1. Ga2Cd6N in Fm-3m, no. 225: PBEsol enthalpy of formation 0.24 eV atom⁻¹
2. Ga3PdIr2 in P4/mmm, no. 123: vdW-DF3-opt2 (remark: doubtful: it includes the strain energy of another functional's geometry) enthalpy of formation -0.44 eV atom⁻¹
3. RuWNbC3 in Cm, no. 8: WC (remark: doubtful: it includes the strain energy of another functional's geometry) enthalpy of formation -0.06 eV atom⁻¹
4. PdCoZr4 in P4/mmm, no. 123: TM (remark: doubtful: it includes the strain energy of another functional's geometry) enthalpy of formation -0.32 eV atom⁻¹